First-principles data

At the transition-state theory on r2SCAN+rVV10 (no better than guessing on published processes) level, the initial uptake of MoCl5 with no inhibitor on bare Mo(110) versus hydroxylated monoclinic HfO2(-111), with 2.3 terminal OH and 2.3 bridging OH per nm² (gas-phase precursor at a pressure of 10 Pa) (remark: this method missed its lab check on sticking probabilities; first steps on ideal surfaces, not a film's selectivity; this approach missed its lab check on selectivity; uptake on Mo(110) may be too high; uptake on crystalline HfO2 may be too high) shows a log10 of the uptake rate on Mo(110) over that on crystalline HfO2 (250 °C) of 0.0, a log10 of the uptake rate on Mo(110) over that on crystalline HfO2 (400 °C) of 0.0 and a log10 of the uptake rate on Mo(110) over that on crystalline HfO2 (550 °C) of 0.0.